Within r²SCAN, W2Rh3Zn (space group P4/mmm) is found to have a basal-plane ρe-ph at 300 K of 10.08 μΩ·cm, a 300 K lattice-scattering resistivity along c of 12.64 μΩ·cm, a λep of 0.390 and an electronic MFP λe (T = 300 K) of 9.743 nm.